Computed values

Ag2ZnSnS4 [I-42m], holes by r2SCAN + spin-orbit coupling (remark: The undoped crystal's own electrons and holes change the coefficient by 10 μV/K or more up to 10¹⁸ per cm³ at 600 K and up to 10¹⁹ at 900 K, and the second set's often at heavier doping and lower temperature too. Those values, of which some even have their sign reversed, hang on the gap, and on giving electrons and holes the same relaxation time. r2SCAN usually makes a gap too narrow. HSE06 gives these bands a gap of 1.34 eV) => absolute Seebeck coefficient S(T = 600 K) at doping level N = 1e+18 cm⁻³ 655 μV K⁻¹, absolute Seebeck coefficient S(T = 600 K) at doping level N = 1e+19 cm⁻³ 481 μV K⁻¹, absolute Seebeck coefficient S(T = 600 K) at doping level N = 1e+20 cm⁻³ 288 μV K⁻¹, absolute Seebeck coefficient S(T = 600 K) at doping level N = 1e+21 cm⁻³ 131 μV K⁻¹
orthorhombic Ba3SnO [Imma, no. 74], conduction electrons by HSE06 + spin-orbit coupling => absolute Seebeck coefficient S(T = 600 K) at doping level N = 1e+18 cm⁻³ 14 μV K⁻¹, absolute Seebeck coefficient S(T = 600 K) at doping level N = 1e+19 cm⁻³ -25 μV K⁻¹, absolute Seebeck coefficient S(T = 600 K) at doping level N = 1e+20 cm⁻³ -108 μV K⁻¹, absolute Seebeck coefficient S(T = 600 K) at doping level N = 1e+21 cm⁻³ -66 μV K⁻¹
tetragonal NbP [I4_1md, no. 109], conduction electrons by HSE06 + spin-orbit coupling => absolute Seebeck coefficient S(T = 600 K) at doping level N = 1e+18 cm⁻³ -11 μV K⁻¹, absolute Seebeck coefficient S(T = 600 K) at doping level N = 1e+19 cm⁻³ -15 μV K⁻¹, absolute Seebeck coefficient S(T = 600 K) at doping level N = 1e+20 cm⁻³ -53 μV K⁻¹, absolute Seebeck coefficient S(T = 600 K) at doping level N = 1e+21 cm⁻³ -78 μV K⁻¹
monoclinic AgPtF5 [C2/c, no. 15], holes in the valence band by HSE06 + spin-orbit coupling (remark: The holes are so heavy that they may hop rather than move in bands, which the calculation assumes) => absolute Seebeck coefficient S(T = 600 K) at doping level N = 1e+18 cm⁻³ 795 μV K⁻¹, absolute Seebeck coefficient S(T = 600 K) at doping level N = 1e+19 cm⁻³ 596 μV K⁻¹, absolute Seebeck coefficient S(T = 600 K) at doping level N = 1e+20 cm⁻³ 398 μV K⁻¹, absolute Seebeck coefficient S(T = 600 K) at doping level N = 1e+21 cm⁻³ 198 μV K⁻¹
Sc2Ti2O7 [C2/m], electrons by r2SCAN + spin-orbit coupling => absolute Seebeck coefficient S(T = 600 K) at doping level N = 1e+18 cm⁻³ -815 μV K⁻¹, absolute Seebeck coefficient S(T = 600 K) at doping level N = 1e+19 cm⁻³ -617 μV K⁻¹, absolute Seebeck coefficient S(T = 600 K) at doping level N = 1e+20 cm⁻³ -419 μV K⁻¹, absolute Seebeck coefficient S(T = 600 K) at doping level N = 1e+21 cm⁻³ -223 μV K⁻¹
SbB3O6 [C2], holes by r2SCAN + spin-orbit coupling => absolute Seebeck coefficient S(T = 600 K) at doping level N = 1e+18 cm⁻³ 743 μV K⁻¹, absolute Seebeck coefficient S(T = 600 K) at doping level N = 1e+19 cm⁻³ 545 μV K⁻¹, absolute Seebeck coefficient S(T = 600 K) at doping level N = 1e+20 cm⁻³ 348 μV K⁻¹, absolute Seebeck coefficient S(T = 600 K) at doping level N = 1e+21 cm⁻³ 162 μV K⁻¹
tetragonal ordered Mg0.5Hg0.5Te [P-4m2, no. 115], conduction electrons by HSE06 + spin-orbit coupling => absolute Seebeck coefficient S(T = 600 K) at doping level N = 1e+18 cm⁻³ -306 μV K⁻¹, absolute Seebeck coefficient S(T = 600 K) at doping level N = 1e+19 cm⁻³ -135 μV K⁻¹, absolute Seebeck coefficient S(T = 600 K) at doping level N = 1e+20 cm⁻³ -73 μV K⁻¹
trigonal K3Nb3O6(BO3)2 [P31m, no. 157], conduction electrons by r2SCAN + spin-orbit coupling => absolute Seebeck coefficient S(T = 600 K) at doping level N = 1e+18 cm⁻³ -582 μV K⁻¹, absolute Seebeck coefficient S(T = 600 K) at doping level N = 1e+19 cm⁻³ -386 μV K⁻¹, absolute Seebeck coefficient S(T = 600 K) at doping level N = 1e+20 cm⁻³ -207 μV K⁻¹, absolute Seebeck coefficient S(T = 600 K) at doping level N = 1e+21 cm⁻³ -86 μV K⁻¹
AuInGeS3 [Cmcm], electrons by r2SCAN + spin-orbit coupling (remark: The undoped crystal's own electrons and holes change the coefficient by 10 μV/K or more up to 10¹⁸ per cm³ at 900 K, and the second set's often at heavier doping and lower temperature too. Those values hang on the gap, and on giving electrons and holes the same relaxation time. r2SCAN usually makes a gap too narrow. HSE06 gives these bands a gap of 1.23 eV) => absolute Seebeck coefficient S(T = 600 K) at doping level N = 1e+18 cm⁻³ -500 μV K⁻¹, absolute Seebeck coefficient S(T = 600 K) at doping level N = 1e+19 cm⁻³ -310 μV K⁻¹, absolute Seebeck coefficient S(T = 600 K) at doping level N = 1e+20 cm⁻³ -156 μV K⁻¹, absolute Seebeck coefficient S(T = 600 K) at doping level N = 1e+21 cm⁻³ -88 μV K⁻¹
trigonal CaMg2P2 [P-3m1, no. 164], conduction electrons by r2SCAN + spin-orbit coupling => absolute Seebeck coefficient S(T = 600 K) at doping level N = 1e+18 cm⁻³ -638 μV K⁻¹, absolute Seebeck coefficient S(T = 600 K) at doping level N = 1e+19 cm⁻³ -440 μV K⁻¹, absolute Seebeck coefficient S(T = 600 K) at doping level N = 1e+20 cm⁻³ -246 μV K⁻¹, absolute Seebeck coefficient S(T = 600 K) at doping level N = 1e+21 cm⁻³ -82 μV K⁻¹
tetragonal PtSO4 [P4_2/m, no. 84], conduction electrons by HSE06 + spin-orbit coupling (remark: The electrons are so heavy that they may hop rather than move in bands, which the calculation assumes) => absolute Seebeck coefficient S(T = 600 K) at doping level N = 1e+18 cm⁻³ -824 μV K⁻¹, absolute Seebeck coefficient S(T = 600 K) at doping level N = 1e+19 cm⁻³ -626 μV K⁻¹, absolute Seebeck coefficient S(T = 600 K) at doping level N = 1e+20 cm⁻³ -427 μV K⁻¹, absolute Seebeck coefficient S(T = 600 K) at doping level N = 1e+21 cm⁻³ -230 μV K⁻¹
Ba(OH)Cl [Pnma], holes by r2SCAN + spin-orbit coupling => absolute Seebeck coefficient S(T = 600 K) at doping level N = 1e+18 cm⁻³ 812 μV K⁻¹, absolute Seebeck coefficient S(T = 600 K) at doping level N = 1e+19 cm⁻³ 614 μV K⁻¹, absolute Seebeck coefficient S(T = 600 K) at doping level N = 1e+20 cm⁻³ 416 μV K⁻¹, absolute Seebeck coefficient S(T = 600 K) at doping level N = 1e+21 cm⁻³ 219 μV K⁻¹